First-principles data

* gaseous CH3CCl3, name: 1,1,1-trichloroethane: ωB97X-D3(BJ) net Hirshfeld charge on the CH3 fragment 0.04 e, Hirshfeld charge on the C atom not bonded to H 0.03 e, Hirshfeld (stockholder) charge of each Cl atom -0.02 e